EAM (force field) predicts that CoAl2 (I4/mmm) has a lowest optical phonon frequency at Γ (imaginary shown as negative) of 192.3 cm-1.